Calculated properties

Lu2O [No. 164] was studied in r²SCAN, where its mean atomic volume equals 18.5 Å^3/atom.
Ti2AlC MAX phase [P63/mmc] (+4.5% biaxial strain in the (10-10) plane) was studied in r²SCAN, where its mean atomic volume equals 14.9 Å^3/atom.
Within r²SCAN, ordered Mg0.2Hg0.4Zn0.4Se [No. 20] is found to have a mean atomic volume of 26.0 Å^3/atom.
Within r2SCAN+rVV10, MoZrTi2Se8 [No. 12] (biaxial ε∥ = -1.5%, (100) plane) is found to have a mean atomic volume of 22.3 Å^3/atom.